- AlFe (Pm-3m, No. 221), Pt on the Al site (Pt_Al), 1 out of 16: DFT-PBEsol density of states within about 0.4 eV of the Fermi level 1.183 states/eV per atom, spin polarisation near the Fermi level -47.93 %, largest spin moment on one atom 0.831 μB
- scheelite-type MoSrO4: BEEF-vdW calculated widest gap near the Fermi level 3.717 eV, calculated gap between filled and empty levels 3.717 eV
- Ag4SiSe4 (Cm, No. 8), (010) face, d_slab = 8.8 Å: vdW-DF-cx ionization energy 5.50 eV
- BaAl2S4 (P4/nbm), neutral S vacancy, 28-atom cell, from the pure elements: DFT-PBEsol formation energy 3.55 eV
- CuK6Si2O8 (P-1, No. 2), S on the O site (S_O) (site 3 of 4), 6.25% S doping: DFT-HSE06 lattice constant a 6.309 Å, lattice constant b 6.773 Å, lattice constant c 7.688 Å, mean distance from the doped site to its nearest neighbour 2.163 Å, change in volume per atom 4.138 %
- ZnTi2Zr3, thin (110)-oriented layer, roughly 9 angstroms thick: DFT-r2SCAN density of states within about 0.2 eV of the Fermi level 1.401 states/eV per atom
- Ni12Pt3Fe (Fmmm, No. 69), Au on the Ni site (Au_Ni) (next to 8 Ni and 4 Pt), 1 out of 24: PET-OMat-S (machine-learned potential) substitution energy 0.63 eV
- Hf4GePN2 (P-6m2, No. 187), (11-20) face, d_slab = 4.9 Å: DFT-r2SCAN mean distance to the nearest neighbour 2.272 Å, distance between the film's outermost nuclei 3.989 Å, shortest distance between two atoms 2.083 Å
- Cd3Zn2S5 (Imm2), (100) surface, 5.9 Å film: r2SCAN+D3(BJ) ionization energy 6.11 eV
- CrSb3S8 (R-3m, No. 166), free-standing 2D crystal, 2 layers thick: MS0 work function 5.45 eV
- OsAlO4 (P21/c): MACE-MPA-0 (machine-learned potential) formation energy -1.95 eV per atom
- AsOF (Pna2_1, No. 33), neutral F vacancy (V_F), supercell of 24 atoms: HSE06+D3(BJ) calculated gap between filled and empty levels 2.435 eV, net spin moment of the cell 1 μB, largest spin moment on one atom 0.413 μB